Compound & Symmetry & Case & observed & Theory & Remark & Result \\
\hline
Al3AsPSb & P3m1 & - & - & LDA & - & mean electron mass 0.33 electron masses \\
hexagonal SZn & - & +2.4% uniaxial deformation along [11-20] & unstrained SZn (2H, P63mc): a = 3.819, c = 6.246 Å; unstrained SZn (wurtzite 2H, P63mc): density 4.09 g/cm³ (X-ray density) & r2SCAN & - & lattice constant a 3.799 Å; lattice constant c 6.217 Å; density 4.096 g/cm³; mean distance to the nearest neighbour 2.336 Å; shortest distance from S to its first shell of neighbours 2.336 Å; longest distance from S to its first shell of neighbours 2.346 Å \\
AlCNSi & P3m1 & +3% (11-20) biaxial strain & - & vdW-DF3-opt1 & - & energy relative to the unstrained cell 26.69 meV/atom; mean in-plane stress, positive in tension 13.27 GPa \\
AlF5K2 & P4/mmm & - & - & HSE06 & - & theoretical band gap 8.52 eV \\
Pd2Ti3W & Cmmm & at 4.5 GPa & - & EAM (force field) & doubtful: it relaxed to a cell whose proportions differ from the given one's by over 8%; without LO-TO splitting & top optical phonon 271 cm⁻¹ \\
H2K2SSe & Pm & - & - & optB88-vdW & - & energy of formation -0.93 eV per atom \\
SrCaO2 & P4/mmm & - & - & PBEsol & - & lowest optical phonon at the zone centre (negative if imaginary) 139.6 cm⁻¹ \\
CuPd2Sc & P4/mmm & - & - & WC & - & density of states within about 0.2 eV of the Fermi level 0.378 states/eV per atom; mean Fermi velocity 2.566 10⁵ m/s \\
Al4AsP3 & P-4m2 & +2% (001) biaxial strain & - & HSE06 & - & volume 21.4 Å³ per atom \\
L12 NbRu3 & Pm-3m & -1.6% biaxial strain in the (111) plane & - & HSE06 & - & volume 13.9 Å³ per atom \\
Ca2InSn & P4/mmm & - & - & PET-OMat-S (machine-learned potential) & - & volume 28.3 Å³ per atom \\
La2Ru2GeSi & P4mm & at 2 GPa & - & HSE06 & - & theoretical band gap 0.00 eV \\